{"compound": "TlInMo2O8", "space_group": "Pnma", "method": "r2SCAN shifted to the HSE06 gap", "na(589 nm)": 2.06, "b-axis refractive index at 589 nm": 2.04, "n (E ∥ c, λ = 589 nm)": 2.07}
{"compound": "Sr(O2)Br2", "space_group": "C2/m", "method": "r2SCAN+rVV10 shifted to the HSE06 gap", "n at 589 nm along the indicatrix axis 23° from the crystallographic c axis": 1.56, "b-axis refractive index at 589 nm": 1.60, "real part of the refractive index at 589 nm with the electric field 14° off the a axis": 1.66}
{"compound": "Sr2Sb2O5", "space_group": "Pnma", "method": "r2SCAN shifted to the HSE06 gap", "na(589 nm)": 1.99, "b-axis refractive index at 589 nm": 2.10, "n (E ∥ c, λ = 589 nm)": 2.18}
{"compound": "C4H4N8", "space_group": "P21/c", "method": "r2SCAN+rVV10 shifted to the HSE06 gap", "n at 589 nm along the indicatrix axis 53° from the crystallographic c axis": 1.53, "b-axis refractive index at 589 nm": 1.86, "real part of the refractive index at 589 nm with the electric field 27° off the a axis": 2.47}
{"compound": "LiAlCl4", "space_group": "P21/c", "method": "r2SCAN shifted to the HSE06 gap", "b-axis refractive index at 589 nm": 1.64, "n at 589 nm along the indicatrix axis 34° from the crystallographic c axis": 1.65, "real part of the refractive index at 589 nm with the electric field 37° off the a axis": 1.66}
{"compound": "Ag2OF2", "space_group": "C2/m", "method": "r2SCAN shifted to the HSE06 gap", "b-axis refractive index at 589 nm": 1.96, "n at 589 nm along the indicatrix axis 42° from the crystallographic c axis": 2.31, "real part of the refractive index at 589 nm with the electric field 24° off the a axis": 4.26}
{"compound": "NiPt(NH3)4(C2O4)2·4H2O", "space_group": "I222", "method": "r2SCAN+U+rVV10 shifted to the HSE06 gap", "na(589 nm)": 1.54, "b-axis refractive index at 589 nm": 1.59, "n (E ∥ c, λ = 589 nm)": 1.72}
{"compound": "CsKPbO3", "space_group": "C2/c", "method": "r2SCAN shifted to the HSE06 gap", "real part of the refractive index at 589 nm with the electric field 5° off the a axis": 1.88, "index of refraction at 589 nm almost perpendicular to the ab-plane": 1.98, "b-axis refractive index at 589 nm": 1.99}
{"compound": "SrLaTcN4", "space_group": "P21/m", "method": "r2SCAN shifted to the HSE06 gap", "index of refraction at 589 nm almost perpendicular to the ab-plane": 2.58, "b-axis refractive index at 589 nm": 2.60, "real part of the refractive index at 589 nm with the electric field 5° off the a axis": 2.76}
{"compound": "BaTm2O4", "space_group": "Pnma", "method": "r2SCAN shifted to the HSE06 gap", "na(589 nm)": 1.96, "b-axis refractive index at 589 nm": 1.99, "n (E ∥ c, λ = 589 nm)": 1.97}
{"compound": "Ca3AlP3", "space_group": "P-1", "method": "r2SCAN+rVV10 shifted to the HSE06 gap", "real part of the refractive index at 589 nm with the electric field 39° off the a axis": 2.88, "n at 589 nm along the indicatrix axis 44° from the crystallographic c axis": 3.01, "real part of the refractive index at 589 nm with the electric field 13° off the b axis": 3.08}
{"compound": "PbFe3O(PO4)3", "space_group": "P21/m", "method": "r2SCAN+U shifted to the HSE06 gap", "n at 589 nm along the indicatrix axis 10° from the crystallographic c axis": 1.94, "refractive index at 589 nm nearly parallel to a*": 1.96, "b-axis refractive index at 589 nm": 1.98}
{"compound": "C12H36Br2P4Tc", "space_group": "I-42m", "method": "r2SCAN+rVV10 shifted to the HSE06 gap", "refractive index for 589 nm light polarised normal to the c axis": 1.80, "n (E ∥ c, λ = 589 nm)": 1.81}
{"compound": "Co3MnO8", "space_group": "P63mc", "method": "r2SCAN+U shifted to the HSE06 gap", "refractive index for 589 nm light polarised normal to the c axis": 3.30, "n (E ∥ c, λ = 589 nm)": 3.12}
{"compound": "LiVMoO6", "space_group": "Cm", "method": "r2SCAN shifted to the HSE06 gap", "n at 589 nm along the indicatrix axis 4° from the crystallographic c axis": 2.16, "b-axis refractive index at 589 nm": 2.17, "refractive index at 589 nm nearly parallel to a*": 2.43}
{"compound": "Y2(CO3)2(C2O4)·2H2O", "space_group": "Cmcm", "method": "r2SCAN+rVV10 shifted to the HSE06 gap", "na(589 nm)": 1.60, "b-axis refractive index at 589 nm": 1.58, "n (E ∥ c, λ = 589 nm)": 1.55}
{"compound": "C18H14N2", "space_group": "Pc", "method": "r2SCAN+rVV10 shifted to the HSE06 gap", "real part of the refractive index at 589 nm with the electric field 50° off the a axis": 1.76, "n at 589 nm along the indicatrix axis 30° from the crystallographic c axis": 1.99, "b-axis refractive index at 589 nm": 2.01}
{"compound": "AlWO4", "space_group": "P21/c", "method": "r2SCAN+U shifted to the HSE06 gap", "n at 589 nm along the indicatrix axis 16° from the crystallographic c axis": 2.27, "b-axis refractive index at 589 nm": 2.38, "real part of the refractive index at 589 nm with the electric field 39° off the a axis": 2.60}
{"compound": "V2OF7", "space_group": "Pc", "method": "r2SCAN+U+rVV10 shifted to the HSE06 gap", "b-axis refractive index at 589 nm": 1.83, "real part of the refractive index at 589 nm with the electric field 30° off the a axis": 1.85, "n at 589 nm along the indicatrix axis 46° from the crystallographic c axis": 1.96}
{"compound": "Rb3CdB5O10", "space_group": "P21/c", "method": "r2SCAN shifted to the HSE06 gap", "n at 589 nm along the indicatrix axis 5° from the crystallographic c axis": 1.56, "refractive index at 589 nm nearly parallel to a*": 1.57, "b-axis refractive index at 589 nm": 1.57}
{"compound": "NpSb2O6", "space_group": "C2/m", "method": "r2SCAN+rVV10 shifted to the HSE06 gap", "index of refraction at 589 nm almost perpendicular to the ab-plane": 2.31, "real part of the refractive index at 589 nm with the electric field 3° off the a axis": 2.39, "b-axis refractive index at 589 nm": 2.53}
{"compound": "K2InPuCl6", "space_group": "P21/c", "method": "r2SCAN+rVV10 shifted to the HSE06 gap", "index of refraction at 589 nm almost perpendicular to the ab-plane": 1.74, "real part of the refractive index at 589 nm with the electric field 6° off the a axis": 1.76, "b-axis refractive index at 589 nm": 1.76}
{"compound": "KInAl2Cl8", "space_group": "R-3", "method": "r2SCAN+rVV10 shifted to the HSE06 gap", "refractive index for 589 nm light polarised normal to the c axis": 1.75, "n (E ∥ c, λ = 589 nm)": 1.74}
{"compound": "HgNp(PO4)2", "space_group": "C2/m", "method": "r2SCAN shifted to the HSE06 gap", "b-axis refractive index at 589 nm": 1.69, "n (E ∥ c, λ = 589 nm)": 1.71, "index of refraction for 589 nm light polarized perpendicular to the bc-plane": 1.76}